At the hybrid DFT (HSE06) level, a neutral N vacancy (VN) (site 2 of 5) in Al₃Sc₅N₈ [P6̄m2] (48-atom supercell) shows a theoretical widest gap near the Fermi level of 1.613 eV and a theoretical gap between filled and empty levels of 0.000 eV.